Computed values

crystal	space group	case	method	remark	substitution energy [eV]
2H epsilon-gallium(II) selenide	-	Be_Se (site 1 of 2), 1/16 substitution	HSE06+D3(BJ)	doubtful: it includes the strain energy of another functional's geometry	4.9
ordered ScSe0.25S0.75	Cmmm, no. 65	Br_S (site 1 of 2), 1/12 substitution	SOGGA	doubtful: it includes the strain energy of another functional's geometry	2.6
GaB2P2Sb	P3m1, no. 156	Ge_P (next to 3 B and 1 Ga), 1/8 substitution	SCAN	doubtful: it includes the strain energy of another functional's geometry	0.4
niobium(II) sulfide	P-3m1, no. 164	Ti_Nb, 1/18 substitution	r²SCAN	-	-1.2
ZrIr2Zn	Fm-3m, no. 225	Au_Ir, 1/16 substitution	PET-MAD-S 1.6 (machine-learned potential)	-	0.7
Ti3Mo3PtAl	R3, no. 146	Ga_Al, 1/4 substitution	r2SCAN+SOC	doubtful: it includes the strain energy of another functional's geometry	0.0
Sn3PtS3Se5	P3m1, no. 156	Bi_Sn (site 2 of 3), 1/9 substitution	LDA	doubtful: it includes the strain energy of another functional's geometry	0.7
Ta3AlC2	P63/mmc, no. 194	Pt_Al, 1/8 substitution	BEEF-vdW	doubtful: it includes the strain energy of another functional's geometry	0.4
Nb3Ir	Pm-3n, no. 223	Ge_Nb, 1/24 substitution	HSE	doubtful: it includes the strain energy of another functional's geometry	0.4
TaNb5Mo6	C2/m, no. 12	Mn_Nb (site 3 of 3), 1/10 substitution	vdW-DF-C09	doubtful: it includes the strain energy of another functional's geometry	0.8
Y2Sc3InN6	P4mm, no. 99	Cd_In, 1/4 substitution	HSE	doubtful: it includes the strain energy of another functional's geometry	1.8
Ni3Si	Pm-3m	Bi substituting for Si, 1 in 8	PET-OMAD-S (machine-learned potential)	-	3.3
AgCuGa2Se2Te2	C2, no. 5	I_Te, 1/10 substitution	r²SCAN	doubtful	0.8
FeNi2S4	I41/amd, no. 141	Mn_Ni, 1/8 substitution	GGA-PBEsol	-	-0.2
CaYPt2	Fm-3m, no. 225	Al_Pt, 1/16 substitution	r2SCAN+SOC	doubtful	1.9
Mg2Cu3Ga	P63/mmc, no. 194	Hg_Ga, 1/6 substitution	SG4	doubtful: it includes the strain energy of another functional's geometry	0.8
Ba5V5O14	P-3m1, no. 164	Zr_V (site 2 of 3), 1/5 substitution	r2SCAN+rVV10	doubtful	-1.5
ZrNi2Si2	I4/mmm, no. 139	Fe_Ni, 1/10 substitution	GGA-PBEsol	-	0.5
PtN2	Pa-3	Ni substituting for Pt, 1 in 16	PET-OMat-S (machine-learned potential)	-	0.1
TiHf4NbC6	P3m1, no. 156	Zr_Hf (site 1 of 4), 1/16 substitution	r²SCAN	-	0.2
CsCl-type ruthenium monosilicide	-	Cu_Ru, 1/16 substitution	BEEF-vdW	doubtful: it includes the strain energy of another functional's geometry	2.6
In4SSe2Te3	Cm, no. 8	Bi_Te (site 1 of 3), 1/9 substitution	HSE06+D3(BJ)	-	1.3
nickel monosilicide	Pmmn, no. 59	C_Si, 1/16 substitution	GGA-PBEsol	-	3.7
Mn2Pd4SnSb	R-3m	Bi substituting for Sb, 1 in 4	rev-vdW-DF2	doubtful: it includes the strain energy of another functional's geometry	0.6
GeSbTe3	-	P_Sb in a sheet, 1/8 substitution	r²SCAN	-	0.9
V5S4	I4/m, no. 87	Li_V (7-fold site), 1/15 substitution	BEEF-vdW	doubtful: it includes the strain energy of another functional's geometry	-0.2
Y2PtAl6Ge4	R-3m, no. 166	Si_Ge (7-fold site), 1/16 substitution	HSE	doubtful: it includes the strain energy of another functional's geometry	0.2
Ca6PtO8	Fm-3m, no. 225	F_O (6-fold site), 1/32 substitution	GGA-PBEsol	-	0.3
VSnS2Se2	Cm, no. 8	N_Se (next to 1 Sn and 2 V), 1/12 substitution	rVV10	-	0.4
Sc2ZrNi4Si4	Immm, no. 71	Pb_Si (6-fold site), 1/16 substitution	GGA-PBEsol	-	2.8
SrPdIn4	P21/m, no. 11	Y_Sr, 1/4 substitution	SG4	doubtful: it includes the strain energy of another functional's geometry	-0.1
lithium niobite (LiNbO2)	-	Ag_Nb, 1/8 substitution	GGA-PBEsol	doubtful	6.4